Computed values

FePtNi2 (11-20) surface in P-6m2, 3.9 Å film
functional: DFT-PBE
surface formation energy: 1.98 J/m2

ordered PbS0.5Se0.5 (10-10) surface in R-3m, 3.7 Å film
functional: PET-OMAD-S (machine-learned potential)
surface formation energy: 0.48 J/m2

ordered GaAs0.2Sb0.8 (100) surface in Imm2, 6.5 Å film
functional: DFT-PBE
surface formation energy: 0.48 J/m2

InAlO3 (100) surface in C2/m, 12.6 Å film
functional: WC
remark: doubtful: it includes the strain energy of another functional's geometry
surface formation energy: 0.58 J/m2

IrS2 (001) surface in Pa-3, 5.7 Å film
functional: DFT-PBE
remark: doubtful: it includes the strain energy of another functional's geometry
surface formation energy: 0.71 J/m2

WP2 (010) surface in Cmc21, 22.4 Å film
functional: PET-OMAD-S (machine-learned potential)
surface formation energy: 1.46 J/m2

Hg2SSe in P3m1, (11-20) surface, 6.5 Å film
functional: DFT-PBE
surface formation energy: 0.14 J/m2

Al2CTe (11-20) surface in R3m, 9.0 Å film
functional: r2SCAN+SOC
remark: doubtful: it includes the strain energy of another functional's geometry
surface formation energy: 0.43 J/m2

A-type Y2O3 in P-3m1, (0001) surface, 17.4 Å film
functional: DFT-r2SCAN
surface formation energy: 0.91 J/m2
observed: Y2O3 (cubic, Ia-3): mean surface energy = 1.66 J/m² (surface enthalpy)

α-ThSiO4 (110) surface, 12.6 Å film
functional: r2SCAN+D3(BJ)-ATM
surface formation energy: 1.38 J/m2

alpha-Ga2O3 in R-3c, (0001) surface, 4.5 Å film
functional: revPBE
remark: doubtful: it includes the strain energy of another functional's geometry
surface formation energy: 1.18 J/m2

WMoGe2Si2 (010) surface in Cmmm, 4.0 Å film
functional: DFT-PBE
surface formation energy: 1.74 J/m2

WNi (110) surface in P4/mmm, 5.6 Å film
functional: DFT-PBE
remark: doubtful: it includes the strain energy of another functional's geometry
surface formation energy: 2.93 J/m2

B4 MgSe (11-20) surface, 8.4 Å film
functional: revTPSS
remark: doubtful: it includes the strain energy of another functional's geometry
surface formation energy: 0.45 J/m2

ordered Cd0.5Hg0.5Te (11-20) surface in P3m1, 4.6 Å film
functional: PET-OMat-S (machine-learned potential)
surface formation energy: 0.10 J/m2

VTaC2 (10-10) surface in R-3m, 4.4 Å film
functional: PET-MAD-S 1.6 (machine-learned potential)
surface formation energy: 3.77 J/m2

CoAgCu (110) surface in I4mm, 3.7 Å film
functional: EAM (force field)
surface formation energy: 1.41 J/m2

ordered InSb0.5As0.5 (100) surface in P-4m2, 20.4 Å film
functional: optB88-vdW
remark: doubtful: it includes the strain energy of another functional's geometry
surface formation energy: 0.52 J/m2

rock-salt HfN (110) surface, 9.6 Å film
functional: PW91
remark: doubtful: it includes the strain energy of another functional's geometry
surface formation energy: 2.59 J/m2

ZrTiSi2 in Pmn21, (100) surface, 7.5 Å film
functional: DFT (LDA)
remark: doubtful: it includes the strain energy of another functional's geometry
surface formation energy: 2.16 J/m2

FeMoAs2 (100) surface in Pmn21, 10.0 Å film
functional: PET-OMat-S (machine-learned potential)
surface formation energy: 1.34 J/m2

Zr2Ni2In (100) surface in P4/mbm, 10.8 Å film
functional: SevenNet-l3i5 (machine-learned potential)
surface formation energy: 1.46 J/m2

Li3As (111) surface in Pm-3m, 9.1 Å film
functional: MACE-MPA-0 (machine-learned potential)
surface formation energy: 0.43 J/m2

PdAuSn8 in C222, (010) surface, 11.6 Å film
functional: DFT-PBE
remark: doubtful: it includes the strain energy of another functional's geometry
surface formation energy: 0.37 J/m2